| compound | symmetry | method | remark | heat of formation [eV per atom] | measured |
|---|---|---|---|---|---|
| Ag₂ZnS₂ | P2₁/c | PET-OMAD-S (machine-learned potential) | - | -0.21 | - |
| C₇H₇NO₂S₄ | P2₁/c | r2SCAN+rVV10 | doubtful: it includes the strain energy of another functional's geometry | -0.22 | - |
| Ag₂HgGeS₂Se₂ | Fmm2 | mBEEF | doubtful: it includes the strain energy of another functional's geometry | -0.24 | - |
| CoAg₂AuIn₂ | P3m1 | MS-PBEl | doubtful: it includes the strain energy of another functional's geometry | -0.01 | - |
| La₂PdNiPb₂ | P6̄m2 | AM05 | - | -0.52 | - |
| K2V6O13 | C2/m | PBE+U | - | -2.46 | - |
| NbSi | Cmmm | optB88-vdW | doubtful: it includes the strain energy of another functional's geometry | -0.21 | - |
| Mg₃La₃RuPd₂ | P6̄2m | r2SCAN+rVV10 | - | -0.47 | - |
| Ca₃AsClBr₂ | P4/mmm | SevenNet-0+D3(BJ) (machine-learned potential) | - | -2.05 | - |
| FeIr₇ | Fm3̄m | HSE06 | - | -0.12 | - |
| PtTe₂ | P6₃/mmc | rev-vdW-DF2 | - | -0.11 | PtTe2 (P-3m1): formation enthalpy = -14 kcal/mol, or -0.202 eV/atom (298 K) |
| Fe₃Pd₄ | C2/m | LDA | doubtful: it includes the strain energy of another functional's geometry | 0.07 | - |
| ordered Al₂Te₀.₅Se₂.₅ | C2 | r2SCAN | - | -0.81 | - |
| Fe₂TeS₆ | P4₂/mnm | PBEsol | - | -0.13 | - |
| Sb₂STe₂ | R3̄m | rev-vdW-DF2 | - | -0.22 | - |
| PbSn₅Se₆ | C2/m | LDA | doubtful: it includes the strain energy of another functional's geometry | -0.44 | - |